| Compound | Space group | Functional | Result |
|---|---|---|---|
| LN-type zinc tin trioxide | - | PBEsol | maximum longitudinal piezoelectric stress coefficient 0.78 C/m²; d_33,max 3.2 pC/N; g_33,max 21.9 mV m/N; maximum shear-mode piezoelectric charge coefficient 6.0 pC/N; hydrostatic piezoelectric charge coefficient 3.63 pC/N; largest squared coupling factor of the longitudinal thickness mode 1.4 % |
| Li2MnSnSe4 | Pc | r²SCAN | maximum longitudinal piezoelectric stress coefficient 0.21 C/m²; d_33,max 5.9 pC/N; maximum shear-mode piezoelectric charge coefficient 9.0 pC/N; hydrostatic piezoelectric charge coefficient 0.7 pC/N; highest e31,f of a substrate-clamped film 0.20 C/m² |